Simulation summary

With B3LYP-D4/C-PCM with no outer waters, we obtain for aqueous [Si(C2H3O2)2(OH)2] (tetrahedral, singlet, ligand bound by 2 carboxyl O; ligand, in any protonation state: acetate) a bond length from Si to the ligand's carboxyl O of 1.667 Å and a bond length from Si to hydroxide of 1.612 Å.